{"formula": "ordered Mg0.6Zn0.4O(100) surface", "sg": "C2/m", "case": "t_film = 17.3 Å", "xc": "DFT (PBEsol)", "E_vac − EF [eV]": 5.19}
{"formula": "Ni4MoV(110) surface", "sg": "C2/m", "case": "t_film = 9.8 Å", "xc": "r2SCAN meta-GGA", "E_vac − EF [eV]": 4.47}
{"formula": "MnSSe", "sg": "P2/m", "case": "sheet, 2 layers", "xc": "DFT-LDA", "E_vac − EF [eV]": 5.61}
{"formula": "IrTiSi2(010) surface", "sg": "P21/m", "case": "t_film = 6.0 Å", "xc": "DFT (PBEsol)", "E_vac − EF [eV]": 4.71}